Calculated properties

polar orthorhombic (Pca21) ZrO2 with Ce on 9.38% of the cation sites (stress-free, one quasi-random Zr29Ce3O64 cell, single domain, axis 1 the long one and 3 along the polarization as counted from fluorite) was studied in r2SCAN+rVV10 (remark: not checked against measurements), where its elastic constant C44 equals 83 GPa, its elastic constant C55 equals 81 GPa and its elastic constant C66 equals 115 GPa. Within DFT (LDA), polar orthorhombic (Pca21) Hf0.5Zr0.5O2 with Ge on 6.25% of the cation sites (single-domain (001) epitaxial film at -1% in-plane biaxial strain, single Hf15Zr15Ge2O64 SQS, 1 ∥ long axis, 3 ∥ polarization defined relative to the fluorite phase) (remark: not checked against measurements) is found to have an elastic constant C44 of 88 GPa, an elastic constant C55 of 88 GPa and an elastic constant C66 of 132 GPa. Within DFT-r2SCAN, polar orthorhombic (Pca21) HfO2 with Ce on 3.12% of the cation sites (zero stress, single Hf31CeO64 SQS, single domain, axis 1 ∥ long axis, axis 3 ∥ P (fluorite reference)) (remark: not checked against measurements) is found to have an elastic constant C44 of 96 GPa, an elastic constant C55 of 91 GPa and an elastic constant C66 of 133 GPa. La/W co-substituted Pca2₁ HfO2 (La on 12.5% of cation sites, W on 6.25% of cation sites) (zero stress, single Hf26La4W2O64 SQS, single domain, axis 1 ∥ long axis, axis 3 ∥ P (fluorite reference)) was studied in DFT-PBEsol (remark: not checked against measurements), where its elastic constant C44 equals 73 GPa, its elastic constant C55 equals 62 GPa and its elastic constant C66 equals 93 GPa.